Crystal & Space group & Functional & Calculated width of the largest electronic gap close to EF [eV] & Calculated E_LUMO − E_HOMO [eV] \\
\hline
InNa₃P₂O₈ & C2/m, no. 12 & HSE06 & 5.373 & 5.373 \\